crystal & space group & system & method & formation energy [eV] \\
\hline
AlMg₂S₈Ti₃ & No. 166 & neutral Al-on-Ti antisite defect, 28-atom supercell, elemental reference states & DFT (PBEsol) & 0.86 \\